Calculated properties

Formula & Case & Functional & Remark & Result \\
\hline
N occupying the oxygen site in a-InGaZnO$_4$ & on the O site with neighbors Ga (1.88 Å), Ga (1.96 Å), Zn (2.08 Å) and In (2.28 Å) in the pristine host & r2SCAN meta-GGA & a learned potential made the glass; not checked against measurements, and a related check on crystals missed; a single hole may be bound too weakly; one site in one model & effective electron–electron correlation energy U -0.28 eV \\
O-site vacancy near the SiO$_2$ (nitrided)/SiC (4H, polar faces) interface & 0.9 Å into the amorphous SiO$_2$ film, measured from interface 1 (Si-polar (0001) surface of 4H-SiC in contact with nitrided SiO$_2$), site with 2-fold coordination to Si & r2SCAN meta-GGA & one site in one model; the same calculation in HSE06 missed its lab check & effective correlation energy U for defect charge q = +1 -0.27 eV \\